Simulation summary

## Hg3ZnSe3Te (R3m)
r2SCAN results
highest zone-centre vibration of the computed cell: 190.9 cm⁻¹

## Li3As (P63/mmc)
PBEsol results
highest zone-centre vibration of the computed cell: 463.9 cm⁻¹

## Ru4As6BiP (Cm)
r2SCAN results
highest zone-centre vibration of the computed cell: 341.8 cm⁻¹
energy of mixing from Ru2As3P and Ru2As3Bi in the Pm structure: 15.82 meV/atom

## arsenopyrite-type FeAsTe
PBEsol results
highest zone-centre vibration of the computed cell: 332.5 cm⁻¹